Simulation summary

According to r²SCAN, monoclinic GeInNi (C2/m, no. 12) has a formation energy of -0.11 eV per atom.

According to r²SCAN, Ag2PtZrO5 (Cmcm) has a formation energy of -1.40 eV per atom.